Calculated properties

When BLiO4Si (I-4) is calculated with r2SCAN, the ε∞ (r2SCAN) is 2.61.